[r2SCAN with semicore states] a-InGaZnO4 (low density, 5.53 g/cc), O atom (bonded to 2 In and 1 Zn at 1.97 to 2.07 Å), melt-quench model no. 8, without defects (remark: such values missed their lab check; a learned potential made the glass): ¹⁷O quadrupole coupling constant (C_Q) = 5.04 MHz
[ωB97M-V//r2SCAN+rVV10 with a CCSD(T) cluster correction] methylated amorphous SiO2 (a model of SiOCH), with 2.8 Si-CH3 and 1.4 OH per nm², reaction O-H* + AlCl3 → O-AlCl2* + HCl, 1.45 nm² cell (remark: r2SCAN+rVV10 missed its lab check on barriers; a lower path may exist; one patch of a glass that a learned potential made; the slab may have a lower form): energy of the transition state with respect to the separated reactants = -0.59 eV
[r2SCAN+rVV10 on rescaled r2SCAN geometries] Ru (space group P63/mmc), P trapped at a vacancy (remark: not checked against measurements; the small cell strains the interstitial, raising its energy): log10 of the vacancy concentration per host atom required to trap 50% of the P at 100 °C = -84.7, log10 of the vacancy concentration per host atom required to trap 50% of the P at 400 °C = -47.8, log10 of the vacancy concentration per host atom required to trap 50% of the P at 800 °C = -30.7
[r2SCAN+rVV10] clean Si(001)-2×1 with rebonded SB steps, reaction SnH4(g) → SnH3* + H* (dissociative adsorption) at two neighbouring rebonded atoms at a step's foot (bare Si and bare Si), 4.73 nm² cell (remark: a structure isn't fully relaxed; the steps were kept buckled, though a level form with spins is lower in some methods): zero-point energy correction to the reaction energy from the separated reactants to the product = 0.08 eV